DFT results

rev-vdW-DF2 gives the elementary step Mo(NH2)(CO)4* → Mo(NH)(CO)4* + H* on β-Mo2N(001) (Mo/N termination) (remark: the barrier may be far too high, as the path may not begin at the reactant's lowest pose) a stretched N-H bond length in the TS geometry (bond breaking) of 1.30 Å, a rigid-slab imaginary frequency at the first-order saddle point, given as a positive number of 1027 1/cm, a net Bader charge of the adsorbate at the transition state of -2.49 e and a ΔE_ZPE‡ for the forward reaction of -0.23 eV.
rev-vdW-DF2 gives the reaction Hf(NH2)F4* → Hf(HF)(NH)F3* on Hf/N-terminated HfN(100) a stretched N-H bond length in the TS geometry (bond breaking) of 2.96 Å, a forming F-H bond distance at the TS of 0.94 Å, a rigid-slab imaginary frequency at the first-order saddle point, given as a positive number of 185 1/cm, a net Bader charge of the adsorbate at the transition state of -1.07 e and a ΔE_ZPE‡ for the forward reaction of -0.09 eV.
rev-vdW-DF2 gives (CH3)3CNH2(ads) → (CH3)3CNH(ads) + H(ads) on Mo(110) at a Br precoverage of 5.3 nm⁻² (simulation cell of 1.12 nm² in the surface plane) (remark: the layer rearranges into a higher form than its reference, and a lower one may exist) a stretched N-H bond length in the TS geometry (bond breaking) of 1.48 Å, a rigid-slab imaginary frequency at the first-order saddle point, given as a positive number of 1265 1/cm, a net Bader charge of the adsorbate at the transition state of -0.34 e and a ΔE_ZPE‡ for the forward reaction of -0.24 eV.
rev-vdW-DF2 predicts that the reaction CHCHNH* → CHCHN* + H* on Al-terminated NiAl(100) has a stretched N-H bond length in the TS geometry (bond breaking) of 1.51 Å, a rigid-slab imaginary frequency at the first-order saddle point, given as a positive number of 1548 1/cm, a net Bader charge of the adsorbate at the transition state of -2.38 e and a ΔE_ZPE‡ for the forward reaction of -0.23 eV.